DFT results

HgAu2GeTe4 (I-42m), [100] axis strained by +1%, remaining dimensions unchanged | r2SCAN+SOC | density of states N(E) averaged over approximately EF ± 0.2 eV 0.103 states/eV per atom
FeB (Cmcm) | DFT-r2SCAN | lowest zone-center optical phonon frequency (negative if imaginary) 249.4 cm-1
Zn5MgS3Se3 (P3m1) | PBEsol+D3 | average volume per atom 21.3 Å³ per atom
Cd3Se2Te (P3m1), +3% biaxial strain in the (0001) plane | PBE0 (remark: without LO-TO splitting) | top zone-centre optical mode 190 cm-1
AlHg2LiSe4 (I-4), ε_biax = +2% in the (110) plane | LC-ωPBE+SOC | calculated band-gap energy 5.99 eV
SnCdCu2Se3S (Cm) | DFT-HSE06 | E_f -0.51 eV/atom
P2S3 (Pnma) | r2SCAN+D3(BJ) | E_f -0.11 eV/atom; vs observed: P2S3 (phase not stated): formation enthalpy -19.2 kcal/mol (relative to white phosphorus)
Hf2MgC (R3m) | SCAN | E_f -0.55 eV/atom
FeNaO6Cl (P312) | PBEsol+SOC | net magnetization 0.22 μ_B/atom
Pt2SSe3 (P-3m1) | DFT (LDA) (remark: doubtful: it relaxed to a cell whose proportions differ from the given one's by over 8%) | E_f -0.45 eV/atom
Al2Pt3La (P6/mmm), +6.75% [0001]/[11-20] shear strain | HSE12s | density of states N(E) averaged over approximately EF ± 0.2 eV 0.307 states/eV per atom | strain energy 19.48 meV/atom | shear component of the stress tensor 5.015 GPa
TaTiGe (I4/mmm) | DFT-PBEsol | average volume per atom 16.7 Å³ per atom
FeCuBaYO5 (P4mm), uniaxially strained by -1% along [001] | PET-OMat-S (machine-learned potential) (remark: not the ground state) | lowest zone-center optical phonon frequency (negative if imaginary) 86.20 cm-1
RhMo (P4/mmm) | optB88-vdW | average volume per atom 14.7 Å³ per atom
cubic In2Ge2O7 | DFT-HSE06 | E_f -1.66 eV/atom
Al4YSr (I-4m2) | DFT-HSE06 | lowest zone-center optical phonon frequency (negative if imaginary) 94.56 cm-1
Hf2TiAu9 (P-3m1) | optB88-vdW | net magnetization 0.16 μ_B/atom
ScAs3S6 (R3m) | rVV10 (remark: without LO-TO splitting) | top zone-centre optical mode 348 cm-1
CuNi2Ru (P-6m2), (11-20) plane strained biaxially by +1%, remaining dimensions unchanged | DFT-PBEsol (remark: without LO-TO splitting) | top zone-centre optical mode 273 cm-1
Al4P2AsSb (I-42m) | r2SCAN+rVV10 | E_f -0.53 eV/atom
Fr4Au4Se3S (Imm2) | DFT-r2SCAN | first-shell Se bond distance (max.) 2.439 Å
MnRb2Cl5Br (I4mm) | DFT-PBEsol | C44 9.11 GPa | highest spin moment of any atom 2.809 μB | isotropic Poisson ratio (VRH) 0.266 | vL (polycrystal) 2.659 km s⁻¹ | transverse sound velocity vt of the polycrystalline aggregate 1.502 km s⁻¹ | Debye characteristic temperature from elastic data 166.1 K
ZrSrF6 (P312) | HSE06+BSE | binding energy of the lowest zero-momentum exciton 3.822 eV | photon energy of the first optically allowed exciton resonance 6.295 eV | BSE refractive index at 589 nm 1.508
Zn3CdAs4O14 (P1) | DFT-PBEsol | orientationally averaged effective hole mass (harmonic average) 1.617 m0 | Hill-averaged shear modulus GH 34.98 GPa | VRH-averaged elastic modulus E 94.51 GPa | highest Gamma-point phonon wavenumber of the calculated cell 913.1 cm-1 | isotropic Poisson ratio (VRH) 0.351 | vL (polycrystal) 5.457 km s⁻¹
Sr2Cd4AlInSi2 (C2), at 0.5 GPa | DFT (LDA) | density of states N(E) averaged over approximately EF ± 0.2 eV 0.232 states/eV per atom
InZn2YMg (I-4m2) | DFT (LDA) | density of states N(E) averaged over approximately EF ± 0.2 eV 0.475 states/eV per atom
CdPt4Ba (F-43m) | DFT (LDA) (remark: without LO-TO splitting) | top zone-centre optical mode 217 cm-1
Ga4PN3 (P63mc) | DFT-HSE06 | calculated band-gap energy 1.94 eV
Au2ThCs2Te4 (C2/m) | DFT-r2SCAN | lowest zone-center optical phonon frequency (negative if imaginary) 19.46 cm-1
Co2Al2Si (P-3m1) | PBEsol+DMFT | largest long-lived d-shell local moment in the paramagnetic state 0.118 μB | largest equal-time local magnetic moment of any d shell 1.313 μB | quasiparticle mass renormalisation 1.269
Cu2CaSr (Amm2) | BEEF-vdW | average volume per atom 27.0 Å³ per atom
AuCs4RbP2 (R-3m) | SCAN+rVV10 | average volume per atom 36.5 Å³ per atom